dolomite-type SrSn(BO3)2 / DD-r2SCANH with spin-orbit coupling / computed bandgap 7.7 eV